Simulation summary

[r2SCAN+rVV10] film of Ag(111) on PdCoO2(01−12): ideal work of separation (W_sep) = 1.57 J/m2, work of adhesion (limited to the metal's work of cohesion) = 1.57 J/m2, contact angle θ = 74 °, interfacial spacing d = 2.01 Å